DFT results

hexagonal Ti5Si3, point defect Al_i; r2SCAN; binding energy of one added Al atom: -1.45 eV; voltage for one added Al atom: -0.48 V; volume that one added Al atom takes up: 15.6 Å³; change of the cell's net moment with one Al atom added: 0.42 μB
ordered Hf0.5Ti2.5C2 [C2/m, No. 12], point defect Al_i; r2SCAN; binding energy of one added Al atom: -2.65 eV; voltage for one added Al atom: -0.88 V; volume that one added Al atom takes up: 16.5 Å³; change of the cell's net moment with one Al atom added: 0.00 μB
Pt5Ge [C2/m, No. 12], point defect Al_i; r2SCAN (remark: with one Ge atom pushed out of its site, with the framework broken); binding energy of one added Al atom: 0.33 eV
Ti2V3C4 [C2/m, No. 12], point defect Al_i; r2SCAN (remark: with one C atom pushed out of its site, with the framework broken); binding energy of one added Al atom: -4.60 eV
MgB7 [Imma, No. 74], point defect Al_i; r2SCAN (remark: may include the filling of a band); binding energy of one added Al atom: -4.67 eV; voltage for one added Al atom: -1.56 V
Zr4C3N [R-3m, No. 166], point defect Al_i; r2SCAN; binding energy of one added Al atom: -6.24 eV; voltage for one added Al atom: -2.08 V; volume that one added Al atom takes up: 17.9 Å³; change of the cell's net moment with one Al atom added: 0.00 μB